Computed values

A N substitutional on O in cassiterite (SnO₂) (charge +1, spin 1, about Cs symmetry, nucleus: Sn with 6 O at 2.05 to 2.10 Å, 4.83 Å from the atom with the most spin) was studied in PBEsol on HSE06 geometries (remark: this charge is never the stable one; the isotropic part lacks core polarization), where its isotropic component of the tin-119 hyperfine tensor equals 22.9 MHz and its ¹¹⁹Sn dipolar hyperfine coupling T (A∥ = a_iso + 2T) equals -0.58 MHz.